When the band of the C-H stretch of CH bonded to two C and Hf (5 modes per cell) at the reacting site before the step O-H* + O-Hf(C5H5)(NMe2)2* → (O)2Hf(C5H5)(NMe2)* + HNMe2 (earlier: HfCp(NMe2)3 binds at O-H and loses NMe2 as HNMe2) on amorphous SiO2 with 4.1 OH/nm² (computational cell 1.5 nm² in area) is calculated with rev-vdW-DF2 (remark: one small patch, and a learned potential made the glass), the bond length averaged over the stretching bonds is 1.089 Å.
We ran rev-vdW-DF2 on the band of the symmetric N-H stretch of NH2 bonded to Ge (one mode per cell) at the reacting site after the step NH3(g) → NH2* + H* (at the two atoms of one dimer (bare Ge and bare Ge)) on otherwise hydrogen-saturated 2×1 silicon (001) surface (computational cell 2.4 nm² in area) (remark: the product may have lower forms) and found that its bond length averaged over the stretching bonds is 1.024 Å.